Relaxed structures from a DFT study of an extra C atom in amorphous W2N

They can include metastable forms, forms that only their symmetry keeps from distorting, and reference structures, such as a clean host or a free molecule. Many lattices were held, and may come from another functional. Learned potentials proposed many of the starting structures, and made any amorphous part.

A cell of the glass with one added C atom (1 C, 36 N and 72 W atoms), relaxed in r2SCAN:
109
Lattice="11.146 -0.1408 -0.1651 -0.1446 11.2553 0.0448 -0.1724 0.0462 11.4868" pbc="T T T"
N 10.083 7.025 -0.07
W 3.688 1.107 -0.043
N 1.108 5.627 0.165
W 6.68 1.208 0.357
W 7.105 8.451 0.408
W 0.97 7.514 0.47
W 3.785 4.068 0.678
W 4.231 7.703 0.689
W 10.158 9 0.734
W 6.465 5.794 0.947
W 8.438 3.677 1.347
N 3.325 5.918 1.286
W 5.319 10.343 1.305
W 9.471 0.688 1.446
N 3.292 11.046 1.497
W 8.878 6.645 1.591
N 0.939 9.262 1.724
N 0.451 0.942 1.865
W 5.855 3.25 1.949
W -0.036 2.937 1.966
N 7.025 9.693 2.07
W 1.617 5.182 2.174
W 2.826 9.383 2.456
W 4.607 1.101 2.664
N 4.173 7.835 2.816
W 4.448 5.843 2.932
W 6.313 7.915 2.999
W 8.854 9.45 2.961
W 7.296 0.531 3.163
W 10.053 4.948 3.178
W 0.233 7.738 3.199
W 0.263 10.608 3.181
N 1.459 3.242 3.304
W 7.116 5.176 3.504
W 8.766 2.633 3.688
N 5.293 4.109 3.833
N 0.784 5.85 3.917
W 3.213 3.526 4.024
W 8.72 7.107 4.286
N 0.719 0.921 4.449
N 3.15 10.032 4.368
N 4.085 1.71 4.497
W 6.129 2.423 4.748
N 5.785 8.974 4.695
W 4.973 10.741 4.805
W 10.003 0.193 4.949
W 2.522 6.137 4.9
N 10.007 3.868 5.047
W 0.401 2.774 5.119
W 1.726 8.793 5.077
W 7.594 9.824 5.221
W 10.367 8.841 5.52
W 2.11 0.045 5.577
W 10.902 5.889 5.582
W 6.264 7.215 5.725
W 5.127 4.836 5.821
W 8.226 4.571 5.851
N 2.97 7.702 6.083
W 8.201 1.558 6.255
W 3.888 2.085 6.542
N 3.868 11.192 6.594
W 2.233 4.309 6.704
W 8.629 7.24 6.898
N 5.282 8.395 7.093
W 5.986 0.093 7.192
N 9.653 5.417 7.199
N 0.679 3.115 7.273
W 6.343 2.958 7.406
W 4.065 6.737 7.467
W 1.459 7.253 7.518
W 0.599 10.237 7.494
N 9.995 8.7 7.587
W 8.619 10.257 7.623
W 10.463 1.665 7.711
W 6.675 5.575 8.138
W 8.744 3.662 8.345
N 2.052 9.314 8.337
W 0.206 5.008 8.389
W 3.173 0.09 8.488
W 4.179 4.184 8.525
N 10.469 11.079 8.465
W 6.43 8.326 8.557
N 6.879 10.394 8.755
W 2.061 2.357 8.946
N 8.066 6.962 8.94
W 7.646 1.144 9.153
N 0.27 7.04 9.204
W 4.97 1.824 9.345
W 3.48 8.572 9.368
W 9.721 8.059 9.501
N 0.092 2.272 9.849
W 2.171 6.18 9.809
N 10.031 4.424 9.899
W 5.154 6.232 10.139
W 5.288 10.454 10.111
N 2.005 0.329 10.175
W 9.572 10.791 10.227
W 6.631 3.72 10.32
N 3.613 4.886 10.328
W 8.51 5.576 10.471
C 5.37 8.334 10.492
W 9.373 2.524 10.713
N 8.486 9.139 10.802
N 2.387 8.029 10.891
N 8.308 0.644 11.132
N 2.322 2.765 11.123
W 0.652 3.869 11.112
W 0.592 0.985 11.365
N 5.046 2.664 11.368

A cell of the glass with one added C atom (1 C, 36 N and 72 W atoms), relaxed in r2SCAN:
109
Lattice="11.146 -0.1408 -0.1651 -0.1446 11.2553 0.0448 -0.1724 0.0462 11.4868" pbc="T T T"
N 10.111 7.032 -0.086
N 1.127 5.62 0.16
W 6.692 1.203 0.342
W 7.152 8.454 0.414
W 0.996 7.51 0.467
W 3.809 4.066 0.66
W 4.301 7.694 0.683
W 10.19 9.009 0.737
W 6.486 5.769 0.933
W 8.46 3.664 1.34
N 3.35 5.917 1.276
W 5.334 10.32 1.302
W 9.493 0.682 1.436
N 3.313 11.047 1.486
W 8.895 6.659 1.588
N 0.974 9.256 1.716
N 0.476 0.938 1.859
W -0.02 2.928 1.947
W 5.863 3.236 1.938
N 7.062 9.694 2.05
W 1.643 5.169 2.156
W 2.861 9.381 2.448
W 4.621 1.089 2.655
N 4.208 7.831 2.787
W 4.479 5.834 2.919
W 6.355 7.91 2.967
W 8.89 9.451 2.956
W 7.316 0.516 3.135
W 10.081 4.938 3.159
W 0.267 7.728 3.189
W 0.293 10.601 3.17
N 1.485 3.229 3.281
W 7.142 5.162 3.486
W 8.78 2.615 3.684
N 5.318 4.092 3.82
N 0.808 5.835 3.9
W 3.235 3.516 4.007
W 8.751 7.096 4.276
N 0.753 0.907 4.442
N 3.176 10.005 4.361
N 4.099 1.696 4.482
W 6.15 2.399 4.736
N 5.827 8.963 4.653
W 5.002 10.723 4.788
W 10.033 0.182 4.941
W 2.548 6.126 4.877
N 10.027 3.858 5.02
W 0.421 2.765 5.085
W 1.746 8.777 5.074
W 7.617 9.808 5.216
W 10.397 8.831 5.513
W 2.135 0.022 5.578
W 10.923 5.88 5.562
W 6.299 7.186 5.678
W 8.25 4.562 5.843
W 5.153 4.813 5.807
N 2.976 7.68 6.08
W 8.216 1.531 6.237
W 3.915 2.06 6.527
N 3.895 11.168 6.583
W 2.25 4.277 6.662
W 8.647 7.223 6.895
N 5.29 8.368 6.989
W 6.014 0.065 7.176
N 0.694 3.093 7.247
N 9.7 5.391 7.18
W 6.372 2.938 7.381
W 4.097 6.73 7.445
W 1.479 7.217 7.526
W 0.628 10.21 7.494
N 10.015 8.678 7.576
W 8.641 10.23 7.617
W 10.483 1.649 7.694
W 6.7 5.575 8.128
W 8.774 3.639 8.325
N 2.089 9.294 8.344
W 0.267 5.006 8.376
W 3.194 0.092 8.48
W 4.193 4.169 8.501
W 6.404 8.334 8.475
N 10.495 11.061 8.452
N 6.906 10.365 8.753
W 2.075 2.357 8.927
C 8.085 6.907 8.946
W 7.656 1.12 9.138
N 0.286 7.03 9.204
W 4.997 1.804 9.321
W 3.506 8.577 9.356
W 9.673 8.028 9.488
N 0.111 2.255 9.838
W 2.196 6.19 9.843
N 10.06 4.41 9.874
W 5.177 6.209 10.119
W 5.309 10.388 10.111
N 2.029 0.325 10.164
W 9.597 10.812 10.215
W 6.646 3.703 10.262
N 3.64 4.877 10.301
W 8.532 5.535 10.495
N 5.475 8.267 10.477
W 9.388 2.519 10.698
N 8.531 9.18 10.812
N 2.428 8.03 10.897
N 8.324 0.647 11.124
N 2.349 2.761 11.103
W 0.672 3.861 11.094
N 5.064 2.654 11.341
W 0.62 0.979 11.358
W 3.545 1.142 11.421

A cell of the glass after its guest was taken out (36 N and 72 W atoms), relaxed in r2SCAN:
108
Lattice="11.146 -0.1408 -0.1651 -0.1446 11.2553 0.0448 -0.1724 0.0462 11.4868" pbc="T T T"
N 10.081 7.023 -0.085
N 1.132 5.633 0.17
W 6.694 1.2 0.332
W 0.994 7.524 0.446
W 7.15 8.406 0.374
W 3.813 4.068 0.672
W 4.317 7.692 0.663
W 10.178 8.993 0.746
W 6.456 5.766 0.946
W 8.506 3.767 1.26
N 3.341 5.919 1.275
W 5.354 10.321 1.276
W 9.488 0.678 1.443
N 3.313 11.031 1.465
W 8.894 6.665 1.625
N 0.963 9.24 1.726
N 0.466 0.92 1.857
W 5.881 3.229 1.925
W -0.031 2.914 1.952
N 7.076 9.672 2.015
W 1.631 5.176 2.158
W 2.857 9.393 2.461
W 4.609 1.08 2.631
N 4.185 7.835 2.767
W 4.47 5.844 2.913
W 6.337 7.922 2.949
W 8.885 9.435 2.966
W 7.321 0.482 3.125
W 10.058 4.931 3.202
W 0.226 7.729 3.199
W 0.281 10.586 3.182
N 1.469 3.225 3.281
W 7.142 5.154 3.476
W 8.773 2.596 3.612
N 5.312 4.09 3.796
N 0.782 5.841 3.904
W 3.222 3.512 3.994
W 8.694 7.09 4.369
N 3.162 10.01 4.366
N 0.736 0.893 4.452
N 4.106 1.705 4.464
N 5.796 8.967 4.645
W 6.155 2.405 4.716
W 4.989 10.73 4.787
W 2.523 6.125 4.877
W 10.03 0.141 4.971
N 9.999 3.815 5.042
W 0.401 2.753 5.097
W 1.711 8.785 5.088
W 7.591 9.817 5.22
W 2.132 0.023 5.579
W 10.933 5.875 5.589
W 6.257 7.171 5.603
W 10.346 8.766 5.561
W 8.255 4.571 5.819
W 5.126 4.813 5.769
N 2.966 7.685 6.061
W 8.258 1.564 6.228
W 3.911 2.074 6.515
N 3.914 11.177 6.578
W 2.229 4.266 6.654
N 5.289 8.346 7.022
W 8.629 7.15 7.055
W 6.046 0.107 7.167
N 9.714 5.371 7.207
N 0.68 3.087 7.274
W 6.367 2.924 7.361
W 4.079 6.728 7.434
W 0.626 10.199 7.492
W 1.485 7.257 7.551
N 10.023 8.647 7.613
W 8.644 10.226 7.626
W 10.468 1.639 7.721
W 6.628 5.519 7.999
W 8.742 3.767 8.362
W 0.324 5.033 8.387
W 6.452 8.287 8.439
N 2.099 9.313 8.356
W 3.213 0.098 8.469
W 4.187 4.174 8.512
N 10.494 11.055 8.45
N 6.906 10.35 8.736
W 2.084 2.355 8.927
W 7.69 1.144 9.124
N 0.307 7.061 9.239
W 5 1.816 9.318
W 3.52 8.578 9.355
W 9.678 8.049 9.511
N 0.14 2.257 9.838
N 10.092 4.427 9.862
W 2.228 6.192 9.869
W 5.248 6.223 10.093
W 5.334 10.417 10.099
N 2.046 0.331 10.159
W 9.588 10.808 10.217
W 6.666 3.731 10.251
N 3.684 4.877 10.313
N 5.486 8.292 10.426
W 8.575 5.526 10.638
W 9.442 2.505 10.658
N 8.527 9.177 10.797
N 2.444 8.052 10.895
N 8.335 0.665 11.123
N 2.358 2.764 11.123
W 0.693 3.872 11.101
N 5.086 2.666 11.336
W 0.623 0.966 11.355
W 3.552 1.154 11.419

A cell of the glass with one added C atom (1 C, 36 N and 72 W atoms), relaxed in r2SCAN:
109
Lattice="11.146 -0.1408 -0.1651 -0.1446 11.2553 0.0448 -0.1724 0.0462 11.4868" pbc="T T T"
N 10.161 7.008 -0.077
N 1.183 5.596 0.117
W 6.72 1.206 0.332
W 1.065 7.481 0.412
W 7.197 8.461 0.426
W 3.845 4.11 0.659
W 4.338 7.718 0.667
W 10.227 8.987 0.679
W 6.527 5.798 0.932
W 8.48 3.66 1.33
N 3.382 5.955 1.276
W 5.353 10.332 1.297
W 9.517 0.683 1.426
N 3.337 11.069 1.481
W 8.94 6.645 1.573
N 1.007 9.257 1.661
N 0.502 0.952 1.83
W 0.013 2.937 1.942
W 5.887 3.255 1.916
N 7.07 9.713 2.059
W 1.678 5.203 2.153
W 2.874 9.398 2.417
W 4.656 1.117 2.644
N 4.25 7.879 2.763
W 4.503 5.876 2.925
W 8.914 9.456 2.904
W 6.398 7.911 2.978
W 0.296 7.722 3.129
W 0.311 10.608 3.129
W 7.351 0.541 3.16
W 10.12 4.942 3.154
N 1.518 3.258 3.267
W 7.172 5.169 3.474
W 8.823 2.632 3.684
N 5.342 4.137 3.812
N 0.834 5.851 3.909
W 3.27 3.555 3.991
W 8.774 7.101 4.273
N 3.22 10.019 4.346
N 0.783 0.935 4.396
N 4.12 1.728 4.473
N 5.852 8.993 4.643
W 6.16 2.445 4.722
W 5.036 10.75 4.786
W 10.045 0.253 4.901
W 2.55 6.163 4.916
N 10.048 3.865 5.041
W 1.739 8.821 5.01
W 0.462 2.787 5.071
W 7.663 9.826 5.199
W 10.386 8.886 5.403
W 2.183 0.068 5.505
W 10.923 5.877 5.585
W 6.275 7.219 5.679
W 8.252 4.564 5.819
W 5.131 4.875 5.798
W 8.198 1.529 6.244
N 2.817 7.723 6.216
W 3.921 2.111 6.518
N 3.929 11.215 6.563
W 2.286 4.319 6.703
W 8.675 7.26 6.888
N 5.27 8.404 6.98
W 6.047 0.041 7.197
N 9.624 5.425 7.197
N 0.732 3.126 7.266
W 6.363 2.962 7.377
W 0.626 10.296 7.444
W 4.024 6.79 7.463
W 1.145 7.488 7.473
C 10.259 8.58 7.482
W 8.718 10.213 7.6
W 10.496 1.684 7.671
W 6.697 5.589 8.092
W 8.748 3.638 8.332
W 0.172 4.95 8.344
W 6.405 8.331 8.446
N 2.082 9.405 8.366
W 3.238 0.123 8.453
W 4.232 4.209 8.498
N 10.521 11.114 8.451
N 6.964 10.344 8.766
W 2.111 2.356 8.937
N 8.083 6.973 8.92
W 7.678 1.102 9.127
W 5.03 1.815 9.317
N 0.338 6.964 9.27
W 3.505 8.628 9.328
W 9.792 8.013 9.461
W 2.179 6.047 9.599
N 0.131 2.261 9.83
N 10.054 4.401 9.881
W 5.244 6.217 10.128
W 5.33 10.362 10.101
N 2.073 0.365 10.158
W 9.606 10.777 10.202
W 6.675 3.713 10.302
N 3.7 4.955 10.324
W 8.543 5.586 10.442
N 5.544 8.261 10.469
W 9.399 2.499 10.695
N 8.548 9.093 10.746
N 2.508 7.917 10.817
N 8.341 0.613 11.121
N 2.391 2.795 11.114
W 0.683 3.843 11.092
W 0.626 0.968 11.333
N 5.09 2.668 11.338
W 3.574 1.162 11.424

A cell of the glass after its guest was taken out (36 N and 72 W atoms), relaxed in r2SCAN:
108
Lattice="11.146 -0.1408 -0.1651 -0.1446 11.2553 0.0448 -0.1724 0.0462 11.4868" pbc="T T T"
N 10.132 7.006 -0.083
N 1.159 5.596 0.118
W 6.717 1.208 0.321
W 1.046 7.485 0.411
W 7.198 8.464 0.421
W 3.832 4.108 0.648
W 4.327 7.702 0.685
W 10.223 8.99 0.666
W 6.515 5.796 0.936
W 8.469 3.666 1.346
N 3.355 5.946 1.276
W 5.344 10.322 1.295
W 9.511 0.675 1.39
N 3.339 11.061 1.49
W 8.93 6.639 1.572
N 1.002 9.263 1.655
N 0.482 0.943 1.837
W -0.012 2.932 1.949
W 5.875 3.25 1.915
N 7.074 9.711 2.053
W 1.653 5.19 2.151
W 2.862 9.375 2.413
W 4.659 1.105 2.654
N 4.24 7.858 2.788
W 4.485 5.849 2.915
W 8.92 9.458 2.901
W 6.377 7.921 2.977
W 7.332 0.527 3.125
W 0.303 7.725 3.139
W 0.3 10.602 3.131
W 10.097 4.955 3.192
N 1.503 3.245 3.277
W 7.157 5.195 3.491
W 8.782 2.63 3.689
N 5.337 4.132 3.811
N 0.816 5.849 3.921
W 3.253 3.55 4.003
W 8.775 7.129 4.274
N 3.206 10.046 4.327
N 0.761 0.919 4.407
N 4.116 1.726 4.468
W 6.16 2.445 4.721
N 5.853 8.978 4.673
W 5.035 10.731 4.79
W 10.043 0.213 4.936
W 2.551 6.16 4.893
N 10.038 3.842 5.04
W 1.761 8.801 5.021
W 0.448 2.778 5.087
W 7.68 9.819 5.208
W 10.41 8.879 5.44
W 2.161 0.05 5.517
W 10.951 5.983 5.609
W 6.324 7.236 5.719
W 8.279 4.588 5.818
W 5.169 4.869 5.806
N 2.917 7.725 6.147
W 8.217 1.555 6.236
W 3.916 2.1 6.515
N 3.93 11.214 6.56
W 2.281 4.321 6.691
W 8.658 7.337 6.922
N 5.282 8.422 7.017
W 6.054 0.047 7.198
N 9.661 5.472 7.167
N 0.723 3.133 7.282
W 6.366 2.968 7.374
W 4.059 6.772 7.447
W 0.623 10.231 7.436
W 1.292 7.481 7.485
W 8.693 10.204 7.574
W 10.491 1.666 7.691
W 6.724 5.585 8.101
W 8.767 3.652 8.308
W 0.201 4.983 8.339
N 2.118 9.377 8.349
N 10.51 11.058 8.398
W 3.232 0.11 8.452
W 4.221 4.211 8.494
W 6.433 8.333 8.464
N 6.967 10.348 8.767
W 2.099 2.359 8.941
N 8.137 6.962 8.915
W 7.67 1.119 9.113
W 5.017 1.815 9.312
N 0.318 7.043 9.264
W 3.525 8.602 9.332
W 9.86 7.989 9.476
W 2.164 6.069 9.637
N 0.108 2.235 9.844
N 10.065 4.409 9.862
N 2.064 0.359 10.147
W 5.24 6.22 10.118
W 5.336 10.377 10.101
W 9.606 10.769 10.15
W 6.663 3.722 10.281
N 3.692 4.945 10.31
W 8.545 5.568 10.452
N 5.528 8.267 10.477
W 9.352 2.553 10.709
N 8.552 9.116 10.733
N 2.501 7.933 10.83
N 8.348 0.63 11.082
N 2.38 2.792 11.108
W 0.668 3.836 11.094
W 0.625 0.957 11.332
N 5.085 2.666 11.33
W 3.568 1.157 11.425

A cell of the glass with one added C atom (1 C, 36 N and 72 W atoms), relaxed in r2SCAN:
109
Lattice="11.146 -0.1408 -0.1651 -0.1446 11.2553 0.0448 -0.1724 0.0462 11.4868" pbc="T T T"
W 3.747 1.122 -0.021
N 10.185 7.061 -0.031
N 1.18 5.618 0.174
W 6.728 1.217 0.38
W 1.087 7.522 0.491
W 7.19 8.471 0.466
W 3.858 4.09 0.706
W 4.347 7.708 0.729
W 10.244 9.033 0.755
W 6.54 5.807 0.969
N 3.39 5.938 1.311
W 5.38 10.351 1.344
W 8.504 3.693 1.366
W 9.514 0.698 1.476
N 3.364 11.072 1.525
W 8.961 6.668 1.618
C 1.028 9.289 1.72
N 0.49 0.974 1.909
W 0.024 2.95 1.997
W 5.92 3.255 1.975
N 7.095 9.717 2.103
W 1.676 5.198 2.193
W 2.914 9.395 2.462
W 4.648 1.134 2.683
N 4.256 7.833 2.817
W 4.523 5.846 2.95
W 6.406 7.924 3.023
W 8.932 9.463 2.977
W 7.358 0.544 3.192
W 10.114 4.95 3.212
W 0.303 7.728 3.241
W 0.305 10.62 3.187
N 1.521 3.25 3.33
W 7.189 5.182 3.526
W 8.832 2.642 3.717
N 5.371 4.112 3.858
N 0.847 5.837 3.948
W 3.28 3.539 4.031
W 8.792 7.12 4.314
N 3.175 10.056 4.381
N 0.781 0.934 4.486
N 4.136 1.72 4.526
N 5.842 8.996 4.682
W 6.184 2.413 4.78
W 5.014 10.757 4.818
W 2.586 6.135 4.922
W 10.06 0.215 4.986
N 10.066 3.87 5.088
W 1.772 8.796 5.101
W 0.468 2.786 5.154
W 7.643 9.843 5.242
W 10.422 8.86 5.548
W 2.15 0.051 5.622
W 10.966 5.907 5.615
W 6.323 7.217 5.713
W 5.183 4.838 5.838
W 8.282 4.579 5.882
N 3.021 7.709 6.102
W 8.265 1.575 6.284
W 3.932 2.097 6.565
N 3.913 11.2 6.618
W 2.294 4.333 6.751
W 8.676 7.258 6.923
N 5.328 8.39 7.028
W 6.031 0.101 7.21
N 9.699 5.444 7.225
N 0.737 3.139 7.322
W 6.395 2.962 7.426
W 4.123 6.755 7.485
W 1.498 7.281 7.523
W 0.653 10.234 7.538
N 10.039 8.708 7.62
W 8.665 10.268 7.635
W 10.525 1.676 7.753
W 6.735 5.594 8.154
W 8.793 3.666 8.372
W 0.239 5.01 8.417
N 2.119 9.316 8.384
W 3.23 0.109 8.517
W 4.251 4.196 8.546
W 6.435 8.346 8.512
N 10.516 11.082 8.489
N 6.934 10.391 8.778
W 2.116 2.363 8.984
N 8.102 6.991 8.971
W 7.685 1.139 9.172
N 0.338 7.065 9.233
W 5.031 1.825 9.37
W 3.551 8.593 9.379
W 9.776 8.047 9.533
W 2.214 6.133 9.77
N 0.147 2.253 9.894
N 10.088 4.423 9.921
W 5.338 10.396 10.134
N 2.064 0.345 10.214
W 5.233 6.226 10.16
W 9.601 10.794 10.243
W 6.689 3.729 10.333
N 3.701 4.911 10.357
W 8.566 5.579 10.502
N 5.521 8.282 10.521
W 9.419 2.528 10.741
N 8.534 9.145 10.811
N 2.509 7.971 10.897
W 0.708 3.862 11.145
N 8.349 0.651 11.158
N 2.39 2.784 11.164
W 0.62 0.95 11.404
N 5.106 2.679 11.383

A cell of the glass after its guest was taken out (36 N and 72 W atoms), relaxed in r2SCAN:
108
Lattice="11.146 -0.1408 -0.1651 -0.1446 11.2553 0.0448 -0.1724 0.0462 11.4868" pbc="T T T"
W 3.774 1.149 -0.019
N 10.196 7.069 0.001
N 1.155 5.627 0.195
W 6.735 1.224 0.374
W 7.207 8.463 0.461
W 1.102 7.52 0.595
W 3.857 4.116 0.707
W 4.329 7.725 0.712
W 10.308 9.074 0.742
W 6.535 5.814 0.965
N 3.358 5.962 1.323
W 5.381 10.337 1.338
W 8.479 3.709 1.368
W 9.526 0.708 1.46
N 3.348 11.072 1.506
W 8.976 6.664 1.62
N 0.508 0.994 1.946
W 0.008 2.955 2.005
W 5.903 3.266 1.97
N 7.109 9.719 2.086
W 1.668 5.184 2.217
W 2.814 9.418 2.383
W 4.666 1.128 2.675
N 4.253 7.913 2.768
W 8.965 9.443 2.94
W 4.506 5.892 2.956
W 6.421 7.918 3.012
W 7.376 0.527 3.195
W 10.104 4.932 3.245
W 0.344 7.691 3.208
W 0.358 10.66 3.191
N 1.518 3.239 3.346
W 7.182 5.182 3.523
W 8.819 2.624 3.725
N 5.357 4.133 3.851
W 3.283 3.539 4.035
N 0.842 5.82 3.98
W 8.805 7.114 4.317
N 3.154 10.05 4.306
N 0.779 0.926 4.488
N 4.156 1.724 4.516
N 5.835 8.99 4.664
W 6.183 2.427 4.77
W 5 10.74 4.789
W 10.047 0.196 4.944
W 2.591 6.138 4.924
N 10.047 3.848 5.115
W 1.791 8.788 5.054
W 0.456 2.781 5.156
W 7.652 9.811 5.209
W 10.444 8.855 5.533
W 2.133 0.035 5.64
W 10.952 5.882 5.632
W 6.324 7.218 5.705
W 5.176 4.853 5.837
W 8.271 4.576 5.89
N 3.008 7.722 6.114
W 8.256 1.549 6.281
W 3.938 2.084 6.557
N 3.909 11.187 6.591
W 2.287 4.312 6.747
W 8.68 7.245 6.924
N 5.338 8.394 7.018
W 6.026 0.059 7.199
N 9.695 5.419 7.246
N 0.734 3.121 7.348
W 6.392 2.958 7.411
W 4.119 6.769 7.487
W 1.5 7.254 7.534
W 0.656 10.217 7.539
N 10.04 8.688 7.607
W 8.665 10.247 7.621
W 10.51 1.66 7.759
W 6.728 5.594 8.157
W 8.792 3.662 8.386
W 0.267 5.011 8.426
N 2.123 9.318 8.386
W 3.225 0.107 8.508
W 4.23 4.194 8.541
W 6.434 8.341 8.513
N 10.508 11.061 8.479
N 6.948 10.387 8.784
W 2.096 2.356 9.008
N 8.098 6.998 8.979
W 7.679 1.137 9.159
N 0.337 7.065 9.246
W 5.035 1.826 9.352
W 3.545 8.604 9.396
W 9.794 8.039 9.53
W 2.216 6.188 9.823
N 0.109 2.196 9.932
N 10.092 4.425 9.917
W 5.343 10.407 10.134
N 2.092 0.357 10.205
W 5.212 6.228 10.154
W 9.622 10.791 10.244
W 6.687 3.742 10.319
N 3.68 4.907 10.348
W 8.584 5.608 10.512
N 5.527 8.287 10.519
W 9.389 2.576 10.778
N 8.587 9.145 10.836
N 2.48 8.032 10.932
N 8.369 0.664 11.136
W 0.699 3.863 11.15
N 2.385 2.789 11.18
W 0.662 0.915 11.443
N 5.117 2.689 11.367

A cell of the glass after its guest was taken out (36 N and 72 W atoms), relaxed in r2SCAN:
108
Lattice="11.146 -0.1408 -0.1651 -0.1446 11.2553 0.0448 -0.1724 0.0462 11.4868" pbc="T T T"
W 3.717 1.101 -0.047
N 1.023 5.686 0.188
W 6.714 1.198 0.352
W 1.027 7.579 0.408
W 7.192 8.414 0.474
W 3.798 4.069 0.673
W 4.321 7.694 0.713
W 10.187 8.964 0.796
W 6.471 5.777 0.949
N 3.321 5.93 1.269
W 5.362 10.33 1.316
W 9.51 0.687 1.448
W 8.483 3.711 1.35
N 3.333 11.034 1.506
W 8.893 6.651 1.681
N 0.976 9.24 1.743
N 0.49 0.922 1.869
W 5.863 3.224 1.946
W -0.005 2.917 1.971
N 7.082 9.695 2.086
W 1.627 5.196 2.167
W 2.868 9.37 2.464
W 4.615 1.102 2.666
N 4.213 7.811 2.817
W 4.463 5.808 2.917
W 6.333 7.923 2.994
W 8.903 9.472 3.01
W 7.336 0.528 3.157
W 10.114 4.927 3.2
W 0.231 7.701 3.187
W 0.309 10.596 3.187
N 1.489 3.232 3.306
W 7.144 5.155 3.494
W 8.808 2.613 3.693
N 5.328 4.089 3.838
N 0.833 5.836 3.936
W 3.242 3.512 4.017
W 8.754 7.097 4.278
N 3.201 9.989 4.378
N 0.773 0.9 4.458
N 4.108 1.693 4.505
N 5.841 8.974 4.683
W 6.163 2.396 4.756
W 5.014 10.732 4.807
W 2.574 6.119 4.904
W 10.061 0.189 4.985
W 0.436 2.751 5.135
N 10.054 3.853 5.052
W 1.757 8.758 5.076
W 7.636 9.814 5.235
W 2.156 0.011 5.585
W 10.964 5.914 5.597
W 10.419 8.803 5.552
W 6.336 7.19 5.704
W 8.278 4.557 5.843
W 5.173 4.825 5.826
N 2.995 7.683 6.109
W 8.233 1.536 6.256
W 3.927 2.066 6.549
N 3.916 11.17 6.599
W 2.271 4.299 6.706
W 8.678 7.219 6.929
N 5.337 8.361 7.015
W 6.035 0.051 7.209
N 9.714 5.403 7.2
N 0.704 3.118 7.286
W 6.387 2.941 7.395
W 4.129 6.733 7.473
W 0.648 10.203 7.503
W 1.523 7.256 7.56
N 10.02 8.669 7.648
W 8.674 10.243 7.626
W 10.497 1.646 7.718
W 6.75 5.585 8.132
W 8.806 3.646 8.311
W 0.282 5.039 8.404
N 2.125 9.305 8.361
W 3.205 0.103 8.49
W 4.23 4.171 8.522
W 6.431 8.306 8.514
N 10.532 11.062 8.474
N 6.96 10.356 8.786
W 2.084 2.375 8.956
N 8.148 6.964 9.004
W 7.692 1.118 9.15
W 5.005 1.785 9.335
N 0.325 7.036 9.324
W 3.564 8.598 9.352
W 9.824 8.027 9.55
N 0.109 2.272 9.868
N 10.031 4.448 9.869
W 2.239 6.203 9.862
W 5.206 6.195 10.143
W 5.348 10.38 10.128
N 2.037 0.334 10.172
W 9.622 10.782 10.211
W 6.659 3.669 10.269
N 3.66 4.87 10.314
N 5.527 8.256 10.519
W 8.397 5.452 10.575
W 9.383 2.577 10.73
N 2.487 8.048 10.883
N 8.621 9.121 10.857
N 8.361 0.651 11.13
N 2.347 2.776 11.124
W 0.672 3.897 11.111
W 0.628 0.988 11.363
N 5.072 2.646 11.351

A cell of the glass with one added C atom (1 C, 36 N and 72 W atoms), relaxed in r2SCAN:
109
Lattice="11.2979 0.0015 0.185 0.0006 11.2636 0.0506 0.1836 0.0491 11.0177" pbc="T T T"
W 3.276 0.762 0.221
N 3.518 10.045 0.198
N 7.247 0.626 0.527
N 7.127 7.856 0.63
W 6.738 9.866 0.595
W 10.625 4.285 0.684
N 1.96 8.099 0.742
N 7.18 3.182 0.796
W 3.452 5.428 0.979
N 1.261 5.234 1.119
W 10.826 1.301 1.207
W 8.563 6.496 1.198
W 0.246 7.062 1.18
W 1.5 9.962 1.275
W 1.668 3.204 1.51
W 5.722 1.576 1.555
W 5.899 4.599 1.581
N 8.49 9.828 1.692
W 5.57 7.412 1.81
W 4.469 9.959 2.063
N 10.943 10.662 2.07
W 8.157 0.477 2.31
W 8.366 4.029 2.325
C 0.89 1.676 2.649
W 2.9 7.775 2.628
W 10.145 8.884 2.639
N 9.316 2.063 2.656
W 3.052 0.899 2.816
W 3.852 3.356 2.978
N 8.644 7.546 3.14
W 1.685 5.351 3.251
N 6.75 1.617 3.406
W 10.182 5.937 3.364
W 10.674 3.304 3.5
W 7.539 9.339 3.618
W 0.551 11.077 3.608
W 4.503 5.783 3.717
W 7.208 6.21 3.67
W 5.487 0.155 3.971
W 0.739 8.004 4.193
N 8.779 11.03 4.258
W 6.146 3.348 4.371
W 1.499 2.61 4.541
W 5.126 8.367 4.517
W 2.827 9.858 4.54
W 8.451 1.939 4.565
N 2.189 0.654 4.801
W 8.541 4.557 5.211
W 9.412 7.527 5.234
N 6.379 9.981 5.21
N 0.833 9.806 5.412
W 10.014 10.056 5.41
W 3.291 4.307 5.513
W 0.245 5.153 5.493
W 2.824 6.974 5.461
W 3.833 1.649 5.594
N 7.657 6.596 6.002
W 5.696 5.903 6.131
W 10.554 2.623 6.243
N 6.801 4.071 6.297
N 8.658 1.509 6.45
W 4.672 10.46 6.439
W 0.773 0.482 6.495
W 7.156 8.548 6.487
N 9.673 4.336 6.99
N 8.694 9.942 7.026
W 1.996 9.26 7.117
N 5.079 1.207 7.239
W 5.198 3.383 7.284
W 1.668 3.311 7.528
N 2.719 7.344 7.491
W 9.152 6.2 7.57
W 0.76 6.633 7.618
W 4.686 7.87 7.621
W 9.632 0.314 7.732
W 8.12 3.02 7.703
N 5.886 9.564 7.804
W 3.391 5.422 8.006
W 10.141 8.642 8.049
W 3.237 0.821 8.191
N 1.267 1.303 8.242
N 7.524 5.806 8.71
W 7.646 9.917 8.824
W 10.533 3.966 8.885
N 2.347 10.075 8.922
N 8.083 1.346 8.953
N 6.602 3.513 9
W 5.963 1.501 9.062
W 5.636 5.488 9.312
W 4.473 10.05 9.257
N 9.722 10.32 9.384
W 0.429 10.783 9.38
N 5.611 7.454 9.503
W 7.741 7.595 9.714
W 3.69 3.279 9.818
W 1.242 8.369 9.816
N 6.182 10.829 9.925
W 1.307 2.274 10.025
W 1.559 5.17 9.992
W 10.392 6.539 10.039
N 3.13 6.42 10.051
W 8.111 4.597 10.336
N 10.58 2.556 10.483
W 8.652 2.046 10.721
N 5.014 1.94 10.765
W 4.034 8.026 10.812
N 4.968 4.504 10.88
W 9.908 9.004 10.9
N 1.325 0.417 10.969
